Computed values

According to LDA, copper(I) oxide (Cmcm) (remark: doubtful: it includes the strain energy of another functional's geometry) has an energy relative to the Pn-3m structure of 92.80 meV/atom.